DFT results

Q: What does OFR2 give for W₄BC (P2/c) (biaxial ε∥ = -1.5%, (100) plane)?
A: The DOS within ~0.4 eV of EF is 0.440 states/eV per atom.

Q: What does DFT-PBEsol give for Zr5PtFe4 (P4/mmm) (spins ferromagnetic)?
A: The DOS within ~0.4 eV of EF is 0.760 states/eV per atom, the near-EF spin polarization is 14.21 % and the largest on-site spin moment is 0.905 μ_B.